Simulation summary

[DFT-PBE] TaNbGe [P3m1]: V/N = 18.4 Å^3/atom